Simulation summary

r2SCAN gives an O atom (bonded to 1 In and 2 Zn; 2.75 Å from the defect) at an O vacancy holding one H (charge +1; as H on metal; the missing O was bonded to 2 In and 2 Zn; nearest metals Zn at 2.0 Å, In at 2.2 Å, Zn at 2.3 Å, In at 2.4 Å and In at 2.8 Å) in amorphous In-Zn-O with In:Zn = 1:5 (remark: such values missed their lab check; a learned potential made the glass) a quadrupole coupling C_Q of ¹⁷O of 3.83 MHz and a field-gradient asymmetry η of 0.80.

LAK on r²SCAN geometries gives an O atom (bonded to 3 In and 1 Zn; 4.00 Å from the defect) at an O vacancy (charge 0; the missing O was bonded to 1 In and 2 Ga; nearest metals In at 1.6 Å, Ga at 1.7 Å, Ga at 2.2 Å, Zn at 3.4 Å and Zn at 3.5 Å) in amorphous mixed oxide of indium, gallium and zinc in the atomic proportions 2:1:1 (remark: such values missed their lab check; a learned potential made the glass) a quadrupole coupling C_Q of ¹⁷O of -2.52 MHz.

r2SCAN gives an O atom (bonded to 1 In and 2 Ga; 3.06 Å from the defect) at an O vacancy (charge +2; the missing O was bonded to 2 Ga and 1 Zn; nearest metals Ga at 2.0 Å, Zn at 2.1 Å, Zn at 2.7 Å, Ga at 3.2 Å and Ga at 3.2 Å) in amorphous mixed oxide of indium, gallium and zinc in the atomic proportions 2:3:1 (remark: such values missed their lab check; a learned potential made the glass; includes a lasting rearrangement of the glass) a quadrupole coupling C_Q of ¹⁷O of -4.17 MHz and a field-gradient asymmetry η of 0.89.

LAK on r²SCAN geometries predicts that an O atom (bonded to 1 In and 2 Ga; 3.69 Å from the defect) at an O vacancy (charge 0; the missing O was bonded to 3 Ga; nearest metals Ga at 1.6 Å, Ga at 1.7 Å, Ga at 2.3 Å, Ga at 2.9 Å and Ga at 3.1 Å) in amorphous In-Ga-O with In:Ga = 1:2 (remark: such values missed their lab check; a learned potential made the glass; the sign means little, as η is near 1) has a quadrupole coupling C_Q of ¹⁷O of -4.29 MHz.